Computed values

crystal, system, theory, remark, result
a Si vacancy near the interface of SiO2 on Si(110), "2.9 Å into the Si from interface 1, at a site bonded to 4 Si", hybrid DFT (HSE06), one site in one model; a nearby site is lower; a lower state of another sort isn't counted; this method missed its lab check, "ε(-1/-2) − E_VBM, Si 1.04 eV; distance of the (-1/-2) trap level below EC of Si 0.09 eV; Et − Ev (-1/-2), a-SiO2 4.58 eV; trap level (-1/-2) below EC of a-SiO2 2.89 eV"
O vacancy near the interface of HfO2 on SiO2 on Si(001), "0.5 Å into the amorphous SiO2 from interface 2, the first interface of SiO2 with HfO2, at a site bonded to 2 Hf + 1 Si", hybrid DFT (HSE06), one site in one model; the defect moves or rebonds away from this site; this method missed its lab check, "ε(+2/0) − E_VBM, Si 0.91 eV; distance of the (+2/0) trap level below EC of Si 0.21 eV; Et − Ev (+2/0), a-SiO2 4.45 eV; trap level (+2/0) below EC of a-SiO2 3.02 eV; Et − Ev (+2/0), a-HfO2 4.11 eV; trap level (+2/0) below EC of a-HfO2 1.44 eV"